DFT results

crystal, space group, case, method, remark, result
Cd2SPo, I-42d, "substitutional Bi impurity at the Po site, sublattice concentration 1/8", r2SCAN, -, total spin magnetic moment of the cell 0.999 μB; highest spin magnetic moment among all atomic sites 0.253 μB
CsBiO2, C2/c, "neutral interstitial Cu atom, supercell of 32 atoms", r2SCAN+D3(BJ)-ATM, -, total spin magnetic moment of the cell 1 μB; highest spin magnetic moment among all atomic sites 0.181 μB
Sr3Bi2, R-3c, "substitutional Sn impurity at the Bi site, sublattice concentration 1/12", r2SCAN, -, total spin magnetic moment of the cell 1 μB; highest spin magnetic moment among all atomic sites 0.386 μB
RbAgPtF6, P312, "neutral Li interstitial, 27-atom cell", HSE06, doubtful, total spin magnetic moment of the cell 0.000 μB; highest spin magnetic moment among all atomic sites 0.228 μB
rhombohedral KNbO3, -, "substitutional Sc impurity at the Nb site, sublattice concentration 1/7", WC, doubtful, total spin magnetic moment of the cell 1.912 μB
Li3RhH4, Cmcm, "neutral H vacancy (site 2 of 2), supercell of 48 atoms", mBEEF, -, total spin magnetic moment of the cell 1 μB; highest spin magnetic moment among all atomic sites 0.361 μB
HgZn2S3, Cm, "substitutional As impurity at the S site (next to 2 Hg and 2 Zn), sublattice concentration 1/15", r2SCAN, -, total spin magnetic moment of the cell 0.999 μB; highest spin magnetic moment among all atomic sites 0.233 μB
Na5CuO2S, P4/mmm, "Mn substituting for Cu, 1 in 4", r2SCAN, -, total spin magnetic moment of the cell 4 μB; highest spin magnetic moment among all atomic sites 3.867 μB
HPbOI, Pnma, "Sb substituting for Pb, 25% Sb", SCAN, -, total spin magnetic moment of the cell 1 μB; highest spin magnetic moment among all atomic sites 0.358 μB
FeSi-type CoSi, -, "substitutional Cu impurity at the Si site, sublattice concentration 1/16", r2SCAN+rVV10, "doubtful: the moment doesn't fit the electron count, so bands are partly filled on this k-mesh", total spin magnetic moment of the cell 3.842 μB; highest spin magnetic moment among all atomic sites 0.561 μB
Cs2MnSnTe4, P-1, "substitutional Fe impurity at the Mn site, sublattice concentration 1/4", r2SCAN+rVV10, -, total spin magnetic moment of the cell 19 μB; highest spin magnetic moment among all atomic sites 4.503 μB
Ga6P5Sb, P3m1, "neutral Ga vacancy (site 5 of 6), supercell of 48 atoms", HSE06, doubtful, total spin magnetic moment of the cell 0.500 μB; highest spin magnetic moment among all atomic sites 0.118 μB
NiPSe3, C2/m, "substitutional Ge impurity at the P site, sublattice concentration 1/6", r2SCAN+rVV10, not the ground state, total spin magnetic moment of the cell 11 μB; highest spin magnetic moment among all atomic sites 1.300 μB
CaMnF6, P312, "neutral native Mn interstitial, supercell of 24 atoms", WC, -, total spin magnetic moment of the cell 16 μB; highest spin magnetic moment among all atomic sites 4.169 μB
CN, Pnnm, "substitutional Be impurity at the N site, sublattice concentration 1/16", r2SCAN+D3(BJ), -, total spin magnetic moment of the cell 1 μB; highest spin magnetic moment among all atomic sites 0.239 μB
MgAl2O4, Cmcm, "substitutional Mn impurity at the Mg site, sublattice concentration 1/6", PBEsol, -, total spin magnetic moment of the cell 5 μB; highest spin magnetic moment among all atomic sites 4.194 μB